Simulation summary

At the r2SCAN + SOC level, cubic TlAg<sub>3</sub>HfS<sub>4</sub> [P-43m, cubic] shows a r2SCAN gap with the coupling of 2.14 eV. At the r2SCAN level, orthorhombic Nb<sub>2</sub>Cr<sub>4</sub>Si<sub>5</sub> [Ibam, orthorhombic] (remark: metallic, and in good metals electrons carry most of the heat) shows a bulk over shear modulus of 1.29, a longitudinal sound speed of 7.44 km/s, a transverse sound speed of 4.59 km/s, a mean sound speed of 5.06 km/s, a Debye temperature of 639 K and a minimum lattice thermal conductivity of 1.7 W/(m K). According to r2SCAN, La8IrGa2 [C2/m] has a colour CIELAB (L*) of 83, a colour CIELAB (a*) of -1, a colour CIELAB (b*) of 2 and a colour CIELAB (C*) of 2. According to r2SCAN, cubic Th<sub>6</sub>Cd<sub>23</sub> [Fm-3m, cubic] has an elastic constant (C11) of 106 GPa, an elastic constant (C12) of 55.3 GPa and an elastic constant (C44) of 39.3 GPa. At the r2SCAN+U level, orthorhombic RbMnHfF<sub>7</sub> [Cmcm, orthorhombic] shows an energy above hull of 0.0 meV/atom, a density of 4.98 g/cm³ and a formation energy with spin-orbit coupling of -3.609 eV/atom. According to r2SCAN, orthorhombic Hf<sub>2</sub>ZrN<sub>4</sub> [Cmcm, orthorhombic] has a distance to the next valence band of 0.24 eV. According to r2SCAN, cubic Ba<sub>2</sub>AlOsO<sub>6</sub> [Fm-3m, cubic] has a theoretical band gap of 0.68 eV. According to r2SCAN, Sr2PdZn4Si3 [P-4m2] has a quadrupole coupling size (Pd) of 133 MHz and a highest NQR line (Pd) of 39.9 MHz. According to r2SCAN, tetragonal Ti<sub>2</sub>Mn<sub>2</sub>RuIrSi<sub>2</sub> [P-4m2, tetragonal] has a formation energy of -0.68 eV/atom. According to r2SCAN, trigonal CsNaCeF6 [P-31c] has a mean Bader basin volume (Cs) of 38.5 Å³, a mean Bader basin volume (Na) of 8.3 Å³, a mean Bader basin volume (Ce) of 16.1 Å³ and a mean Bader basin volume (F) of 19.0 Å³. At the r2SCAN level, rhombohedral MnFe<sub>3</sub>Si<sub>4</sub> [R3, rhombohedral] shows a resistivity times mean free path along worst axis of 34.2 ×10⁻¹⁶ Ω m² and a spin polarisation of current of -16 %. According to r2SCAN, rhombohedral Sc<sub>12</sub>MoC<sub>7</sub> [R-3, rhombohedral] has an interband ε2 (3 eV) of 7.0 and an interband ε2 (5 eV) of 8.0.